Calculations on Se₄TeO in C2, #5 with r²SCAN+rVV10 yield a volume of 26.7 Å³/atom.

With HSE, we obtain for MgPb₆S₇ in C2/m, #12 a volume of 25.6 Å³/atom.

With HSE, we obtain for CsK₂Br₃ in Immm, #71 a volume of 41.4 Å³/atom.

Calculations on Ba3P2O2Se6 in P-3m1 with r²SCAN yield a volume of 28.1 Å³/atom.

Calculations on ScPdCuNi₃ in R3m, #160 with optPBE-vdW yield a volume of 13.3 Å³/atom.

Calculations on Ba2HfZrSn4O14 in C2 with GGA-PBEsol yield a volume of 15.8 Å³/atom.

Calculations on Ta4Ru5Zn in P4/mmm with PET-OMat-S (machine-learned potential) yield a volume of 15.6 Å³/atom.

Calculations on HfPdAu2 in Pmmn with PET-OMat-S (machine-learned potential) yield a volume of 17.6 Å³/atom.

With HSE06+D3, we obtain for Y₂CBrCl in P1, #1 a volume of 23.1 Å³/atom.

With r²SCAN+D3(BJ), we obtain for TeP₂O₆F₂ in P-3, #147 a volume of 14.0 Å³/atom.

With r²SCAN, we obtain for Cu₃AuAg₂In₄Sn₂ in Fmm2, #42 a volume of 20.8 Å³/atom.

With GGA-PBEsol, we obtain for Ag₃CuAl₃ in I4mm, #107 a volume of 15.2 Å³/atom.

With r²SCAN, we obtain for Cs₂TlSb in Imm2, #44 a volume of 45.9 Å³/atom.

With HSE, we obtain for ZrTi₃Fe₂As₃ in Amm2, #38 (remark: doubtful) a volume of 15.5 Å³/atom.

Calculations on ScZrTiNbC₄ in Imma, #74 with r²SCAN yield a volume of 11.7 Å³/atom.

With GGA-PBEsol, we obtain for ordered Cs₀.₅K₀.₅AlTe₂ in C2, #5 a volume of 37.8 Å³/atom.

With GGA-PBEsol, we obtain for MgCoCuO₃ in Pmn2₁, #31 (remark: doubtful) a volume of 9.3 Å³/atom.

Calculations on RbZnI₃ in C2/m, #12 with r²SCAN yield a volume of 42.9 Å³/atom.

With HSE, we obtain for Rb₂InBiBrCl₅ in P1, #1 a volume of 37.1 Å³/atom.

Calculations on ScRuCo₂C in P4/mmm, #123 with GGA-PBEsol yield a volume of 11.5 Å³/atom.

With GGA-PBEsol, we obtain for K2HOBr in P21/m a volume of 22.4 Å³/atom.

Calculations on Ni₂CuAl in Pmmm, #47 with GGA-PBEsol yield a volume of 11.2 Å³/atom.

Calculations on ordered Cd₀.₅Hg₀.₅Te₀.₁₂₅S₀.₈₇₅ in P1, #1 with HSE yield a volume of 26.9 Å³/atom.

With GGA-PBEsol, we obtain for Mn₃Ir in Pm-3m, #221 a volume of 11.4 Å³/atom.

With GGA-PBEsol, we obtain for Hf₂Ag₅Au₃ in Amm2, #38 (remark: doubtful: it relaxed to a cell whose proportions differ from the given one's by over 8%) a volume of 17.6 Å³/atom.

With HSE12, we obtain for IrRu₄Ni₃ in P2/m, #10 a volume of 12.4 Å³/atom.

With HSE, we obtain for LiAuH₂ in R-3m, #166 a volume of 10.8 Å³/atom.

With r²SCAN, we obtain for Ag5SnSe6 in C2/m a volume of 21.7 Å³/atom.

Calculations on Co₅Pd₃ in R3m, #160 with GGA-PBEsol yield a volume of 12.2 Å³/atom.

Calculations on RhAgTe4 in P2/m with r²SCAN yield a volume of 27.1 Å³/atom.

With HSE, we obtain for Ca₂LuSbO₆ in R-3, #148 a volume of 13.1 Å³/atom.

Calculations on Au2Ag2Sn in C2/c with HSEsol yield a volume of 17.9 Å³/atom.